Compound; System; Functional; Remark; Result
pristine platinum (111) surface; one impact of a neutral 6.8 eV Xe atom, target at 0 K, bombarded at 30° to the normal, line of incidence 1.53 and 1.72 Å from two Pt atoms in the top surface plane, depth zero at the highest host atom, negative on the vacuum side; r²SCAN molecular dynamics; one trajectory, not a mean; ΔE_pot(t = 380.6 fs) 1.11 eV
bare W(100); one impact of a neutral 25 eV He atom, incident along the normal, on a line that passes 0.53 Å from W at the top and 1.73 Å from W 1.5 Å below the top, slab at 0 K, depths below the host's highest atom, negative above it; r²SCAN molecular dynamics; one trajectory, not a mean; "ΔE_pot(t = 0.4 fs) 0.02 eV; ΔE_pot(t = 2.2 fs) 0.09 eV; ΔE_pot(t = 4.1 fs) 0.24 eV; ΔE_pot(t = 6 fs) 1.35 eV; ΔE_pot(t = 8.5 fs) 19.11 eV; ΔE_pot(t = 11.1 fs) 2.95 eV"
Cl-covered Si0.5Ge0.5(100)(2×1) (two Cl per dimer, one on each atom); one impact of a neutral 50 eV Ar atom, incident along the normal, aimed at a point 0.1 Å from the middle of the widest gap between the top atoms, on a line that passes 1.85 Å from Ge 1.2 Å below the top and 0.23 Å from Ge 2.5 Å below the top, slab at 0 K, depths below the host's highest atom, negative above it; r²SCAN molecular dynamics; one trajectory, not a mean; ΔE_pot(t = 243.6 fs) 13.40 eV
clean m-HfO2(-111); one impact of a neutral 50 eV Ar atom, incident along the normal, aimed at a point 0.1 Å from the highest Hf atom, on a line that passes 1.69 Å from O at the top and 0.10 Å from Hf 0.9 Å below the top, slab at 0 K, depths below the host's highest atom, negative above it; r²SCAN molecular dynamics; "the pseudopotentials make the closest collision's repulsion too high; one trajectory, not a mean"; "ΔE_pot(t = 26.8 fs) 15.54 eV; ΔE_pot(t = 33.8 fs) 4.19 eV; ΔE_pot(t = 40.2 fs) 5.94 eV; ΔE_pot(t = 46.5 fs) 7.92 eV; ΔE_pot(t = 89 fs) 17.69 eV; ΔE_pot(t = 507.9 fs) 8.25 eV"
single-layer WSe2; recoil ejection of Se from the surface, kick 25° from the outward normal at a random open azimuth to the Se atom, which has 3 Se-W bonds to the surface and is outermost, 1.51 nm² cell at 0 K, one trajectory after a recoil of 6.472 eV; r²SCAN molecular dynamics; -; "ΔE_pot(t = 14.73 fs) 1.39 eV; ΔE_pot(t = 34.99 fs) 3.63 eV; ΔE_pot(t = 59.7 fs) 5.06 eV; ΔE_pot(t = 100.56 fs) 5.52 eV; ΔE_pot(t = 142.56 fs) 5.68 eV; ΔE_pot(t = 190.56 fs) 5.63 eV"
H/Si(111) (initially one H atop each surface Si) with 5.2 × 10¹⁴ cm⁻² of the H replaced by Br; recoil ejection of Br from the surface, 4.904 eV primary knock-on atom Br in the topmost position, 1 Br–Si bond to the slab, directed along the normal toward vacuum, 1.15 nm² cell, 0 K, one simulation; r²SCAN molecular dynamics; -; "ΔE_pot(t = 16.19 fs) 0.84 eV; ΔE_pot(t = 33.79 fs) 1.81 eV; ΔE_pot(t = 53.59 fs) 2.72 eV; ΔE_pot(t = 82.19 fs) 3.68 eV; ΔE_pot(t = 115.19 fs) 4.08 eV"
α-quartz SiO2(0001) with 9.7 geminal silanols per nm²; recoil ejection of Si(OH)2 from the surface, kick along the outward normal to the group Si(OH)2 as a whole, which has 2 Si-O bonds to the surface and whose Si lies 1.00 Å below the highest atom, 1.44 nm² cell at 0 K, one trajectory after a recoil of 17.04 eV; r²SCAN molecular dynamics; may be off, as the trajectory didn't conserve energy well; "ΔE_pot(t = 7.45 fs) 2.46 eV; ΔE_pot(t = 16.48 fs) 5.91 eV; ΔE_pot(t = 26.6 fs) 8.84 eV; ΔE_pot(t = 42.45 fs) 11.35 eV; ΔE_pot(t = 72.28 fs) 12.53 eV; ΔE_pot(t = 119.58 fs) 11.85 eV"
rearranged form of amorphous Si3N4 with NH2 and NH; one impact of a neutral 25 eV Ar atom, incident along the normal, aimed at a point 0.1 Å from the middle of the widest gap between the top atoms, on a line that passes 1.87 Å from H 2.1 Å below the top and 0.54 Å from N 3.1 Å below the top, slab at 0 K, depths below the host's highest atom, negative above it; r²SCAN molecular dynamics; "the total energy wasn't well conserved; one trajectory, not a mean; a learned potential made the glass"; "ΔE_pot(t = 1.2 fs) -0.04 eV; ΔE_pot(t = 7.1 fs) 0.02 eV; ΔE_pot(t = 13 fs) 0.69 eV; ΔE_pot(t = 19.2 fs) 4.39 eV; ΔE_pot(t = 24.8 fs) 9.31 eV; ΔE_pot(t = 27.8 fs) 9.77 eV"
(110)-oriented Ge slab with each top Ge atom singly terminated by H; recoil ejection of GeH from the surface, 8.827 eV center-of-mass recoil of GeH along the outward normal, with its Ge atom 1.26 Å below the highest atom and 3 Ge-Ge bonds to the substrate, cell area 1.36 nm², T = 0 K, one trajectory; r²SCAN molecular dynamics; -; "ΔE_pot(t = 10.6 fs) 0.73 eV; ΔE_pot(t = 22.31 fs) 2.14 eV; ΔE_pot(t = 35.15 fs) 3.69 eV; ΔE_pot(t = 50.46 fs) 4.84 eV; ΔE_pot(t = 70.26 fs) 5.73 eV; ΔE_pot(t = 92.3 fs) 5.56 eV"
pristine molybdenum (110) surface; one impact of a neutral 15 eV Ar atom, 0° off normal, aimed 0.1 Å from the uppermost Mo, initial line of flight 0.10 Å from top Mo and 1.47 Å from Mo at depth 2.1 Å, T_sub = 0 K, depth w.r.t. the uppermost host atom (+ below, − above); r²SCAN molecular dynamics; one trajectory, not a mean; "ΔE_pot(t = 69.6 fs) 5.74 eV; ΔE_pot(t = 83.6 fs) 5.78 eV; ΔE_pot(t = 124.3 fs) 7.67 eV; ΔE_pot(t = 292.3 fs) 4.89 eV"
bare α-Al2O3(0001); recoil ejection of Al from the surface, kick along the outward normal to the Al atom, which has 6 Al-O bonds to the surface and lies 1.01 Å below the highest atom, 1.37 nm² cell at 0 K, one trajectory after a recoil of 25.2 eV; r²SCAN molecular dynamics; -; "ΔE_pot(t = 4.08 fs) 2.23 eV; ΔE_pot(t = 8.41 fs) 4.06 eV; ΔE_pot(t = 12.19 fs) 4.90 eV; ΔE_pot(t = 17 fs) 7.13 eV; ΔE_pot(t = 21.4 fs) 9.53 eV; ΔE_pot(t = 27.4 fs) 12.24 eV"
H-modified Cu(111) (4.6 H nm⁻² added to the bare surface); recoil ejection of H from the surface, 0.66 nm² slab at 0 K, outermost H with 3 bonds to substrate Cu, launched at 2.782 eV along the outward normal, single run; r²SCAN molecular dynamics; -; "ΔE_pot(t = 2.41 fs) 0.53 eV; ΔE_pot(t = 5.31 fs) 1.53 eV; ΔE_pot(t = 9.61 fs) 2.29 eV; ΔE_pot(t = 15.12 fs) 2.53 eV"
(0001) face of graphite; one impact of a neutral 5 eV Ar atom, target at 0 K, bombarded at 60° to the normal, line of incidence 1.42 and 1.17 Å from two C atoms in the top surface plane, depth zero at the highest host atom, negative on the vacuum side; r²SCAN molecular dynamics; "the total energy wasn't well conserved; one trajectory, not a mean"; ΔE_pot(t = 207.9 fs) 0.12 eV
clean (10-10) surface of AlN; recoil ejection of N from the surface, kick 50° from the outward normal at a random open azimuth to the N atom, which has 3 N-Al bonds to the surface and is outermost, 0.93 nm² cell at 0 K, one trajectory after a recoil of 10.58 eV; r²SCAN molecular dynamics; -; ΔE_pot(t = 88.5 fs) 9.29 eV
initially bare Ru(0001), then modified (added H: 4.0 per nm²); recoil ejection of H from the surface, kick along the outward normal to the H atom, which has 3 H-Ru bonds to the surface and is outermost, 0.76 nm² cell at 0 K, one trajectory after a recoil of 3.101 eV; r²SCAN molecular dynamics; -; "ΔE_pot(t = 2.28 fs) 0.56 eV; ΔE_pot(t = 4.98 fs) 1.61 eV; ΔE_pot(t = 8.82 fs) 2.48 eV; ΔE_pot(t = 13.66 fs) 2.79 eV"
monolayer of MoS2; one impact of a neutral 25 eV He atom, incident along the normal, on a line that passes 1.44 Å from S at the top and 1.89 Å from S at the top, slab at 0 K, depths below the host's highest atom, negative above it; r²SCAN molecular dynamics; one trajectory, not a mean; "ΔE_pot(t = 0.4 fs) 0.04 eV; ΔE_pot(t = 2.3 fs) 0.27 eV; ΔE_pot(t = 4.1 fs) 1.26 eV; ΔE_pot(t = 6.1 fs) 3.48 eV; ΔE_pot(t = 7.3 fs) 5.01 eV; ΔE_pot(t = 8.2 fs) 5.84 eV"